Calculated properties

Calculations on Ag2PbHgBr6 [R3] with r²SCAN+rVV10 yield a field gradient Vzz (Hg) of 2.88 ×10²¹ V/m², a field gradient's asymmetry (Hg) of 0.00, a quadrupole coupling size (Hg) of 26.9 MHz and a highest NQR line (Hg) of 13.5 MHz.